We ran DFT (r2SCAN) on Ge3Sb4O12 (space group I-43d) (at T = 300 K) and found that its phonon thermal conductivity is 2.7 W/m·K, its lattice thermal conductivity including grain-boundary scattering (100 nm grains) is 1.8 W/m·K, its lattice thermal diffusivity α_L is 1.3 mm²/s and its Wigner coherence term as a percentage of total κ_L is 16.